DFT results

As measured, unstrained PbNb0.5Fe0.5O3 (alloy, rhombohedral perovskite, R3m) has a density of 8.47 g/cm³ (ceramic, 298 K, X-ray density, X-ray diffraction). Pb2FeNbO6 (P4/mmm, no. 123) (+1.6% uniaxial strain parallel to [001]) was studied in PBEsol, where its unit-cell edge length a equals 3.941 Å, its cell length c equals 8.047 Å, its crystallographic density D_x equals 8.760 g/cc, its average nearest-neighbour interatomic distance equals 2.106 Å, its minimum first-shell coordination distance d_min of O equals 1.970 Å and its distance from O to its farthest first-shell neighbor equals 2.042 Å.
Ni2Hg3Ge (Fd-3m, no. 227) was studied in PBE, where its V/N equals 17.0 Å3/atom.